Calculated properties

Calculations on the etch step (*Si)SiF3 + HCl(g) → *SiH + SiClF3(g) (HCl breaking the last Si-Si back bond; once the site has reacted with 2 HF) on Si(110) surface with each topmost Si atom bonded to one H atom (1.25 nm² supercell) with r²SCAN+rVV10 (remark: may include the relief of strain in an etched pit) yield a Δμ_⊥ per cell (outward positive, post-step minus pre-step surface, any gas product gone) of 0.16 e Å.
Calculations on the etch step (*O)2SiF2 + HF(g) → (*O)SiF3 + *OH (HF breaking the Si-O back bond; once the site has reacted with 1 HF) on α-quartz SiO2(10-10) with a vicinal silanol density of 7.6 nm⁻² (1.31 nm² supercell) with r²SCAN+rVV10 yield an outward supercell dipole with surface-bound products minus that of the starting surface of -0.21 e Å.
With r²SCAN+rVV10, we obtain for the etch step (*Ge)(*Si)(*SiH)Ge(OH) + H2O(g) → (*Ge)(*SiH)Ge(OH)2 + *SiH (H2O breaking the Ge-Si back bond) on hydrogen-passivated Si0.5Ge0.5(100)-2×1 surface with a single H bonded to every dimer atom (at the Ge initially bonded to O (1.81 Å), Si (2.40 Å), Si (2.48 Å) and Ge (2.45 Å), breaking its 2.40 Å bond, 1.22 nm² cell) (remark: one random arrangement of the alloy) a Δμ_z per cell (TS − initial surface, z pointing out of the surface) of 0.17 e Å, a Hirshfeld charge on the reacting Si atom at the transition state of -0.08 e, a Hirshfeld charge on the reacting Ge atom at the transition state of 0.29 e, a Hirshfeld charge on the reacting O atom at the transition state of -0.19 e, a Hirshfeld charge on the reacting H atom at the transition state of 0.04 e and an outward supercell dipole with surface-bound products minus that of the starting surface of 0.04 e Å.